Computed values

Formula & Symmetry & Case & Theory & Largest atomic shift in the host crystal [angstrom] \\
\hline
Au$_3$Ag$_{12}$In & P4/mmm & neutral Kr at an interstitial site, supercell of 32 atoms & DFT (r2SCAN) & 0.990 \\